DFT results

| crystal | symmetry | case | functional | remark | electron work function [eV] |
|---|---|---|---|---|---|
| Hf2PtSi2 | P4/mbm | (100) surface, 9.5 Å slab | HSE | - | 3.58 |
| NiCu2Zn3 | P4/mmm | (101) surface, 10.4 Å slab | r²SCAN | - | 4.35 |
| CaTi2N3 | Immm | (010) surface, 6.2 Å film | GGA-PBEsol | - | 2.81 |
| EuRu2As2 | I4/mmm | (101) surface, 7.7 Å film | r²SCAN | - | 4.61 |
| Ba3Mg2Zn | P4/mmm | (101) surface, 11.7 Å slab | DFT-LDA | - | 1.35 |
| BaAg | Pnma | (010) surface, 4.9 Å slab | SOGGA | doubtful | 2.50 |
| UWC2 | Pnma | (001) surface, 16.5 Å slab | PBEsol+SOC | - | 4.84 |
| Pt8Ge | I4/mmm | (100) surface, 8.3 Å film | HSE | - | 5.15 |
| CoAsS | Pmn21 | (010) surface, 4.5 Å film | GGA-PBEsol | doubtful | 4.71 |
| Pt3AuZn2 | P4/mmm | (110) surface, 10.1 Å slab | HSE | - | 4.93 |
| La2Mo2C3 | C2/m | (010) surface, 5.1 Å slab | r²SCAN | - | 2.85 |
| Fe3Ge2 | R-3m | (10-11) surface, 8.3 Å film | r²SCAN | doubtful | 4.65 |
| MnFe2Ni2 | P4/mmm | (110) surface, 5.2 Å slab | HSE | - | 4.23 |
| YFe4Sn6 | - | slab cut parallel to the (001) plane, ~9 Å thick, indexed on the ordered crystal's axes | AM05 | - | 4.32 |
| NbFeIrAl | F-43m | (110) surface, 6.4 Å film | HISS | - | 4.77 |
| Y2RhZn6 | P-3m1 | (11-20) surface, 8.4 Å slab | GGA-PBEsol | - | 4.17 |
| TiRhSi | Pnma | (100) surface, 12.4 Å slab | r²SCAN | - | 3.37 |
| WRhNi6 | I4/mmm | (100) surface, 3.6 Å slab | r²SCAN | doubtful | 4.87 |
| MgSc2Zn | P4mm | (110) surface, 6.6 Å film | r²SCAN-L | - | 3.23 |
| BaRu2O6 | Pbam | (100) surface, 12.0 Å film | optB86b-vdW | - | 4.80 |
| CoAuAgSn2 | P3m1 | (11-20) surface, 6.5 Å slab | HSE03 | doubtful: the cells may differ in a second way, such as a distortion that only some of them made, so their differences needn't come from the stated change | 4.38 |
| CaRuRhC2 | I-4m2 | (100) surface, 7.4 Å film | r²SCAN+SOC | - | 4.56 |
| Hf3Zr2S8Te2 | - | titanium atom occupying a zirconium lattice site (next to 6 S) in a sheet, 1 of 4 replaced | GGA-PBEsol | - | 5.15 |
| LiInF3 | - | (001) film, about 13 Å thick (on the ordered crystal's own axes) | WC | - | 5.32 |
| Nb5Mo | P4/mmm | (110) surface, 9.2 Å slab | GGA-PBEsol | - | 4.55 |
| CeCu2Si2 | I4/mmm | (100) surface, 6.0 Å slab | r²SCAN | - | 4.00 |
| Zr2MoCu | P4/mmm | (110) surface, 4.7 Å slab | r²SCAN | - | 3.89 |
| ZrTi2Fe3 | P4/mmm | (110) surface, 4.2 Å slab | GGA-PBEsol | - | 4.06 |
| Ca3Ag2Zn | Cmmm | (100) surface, 7.7 Å slab | r²SCAN | - | 2.88 |
| Be2H3BO5 | P1 | two-dimensional (2D) nanosheet, 3 monolayers | optPBE-vdW | doubtful | 2.81 |
| MgZrNi2 | - | slab cut parallel to the (010) plane, about 10 Å thick, orientation given in the ordered crystal's axes, with cadmium in place of the outermost magnesium | GGA-PBEsol | - | 4.02 |
| Mg2LaAu4Zn | R-3m | (11-20) surface, 9.0 Å slab | r²SCAN | - | 3.79 |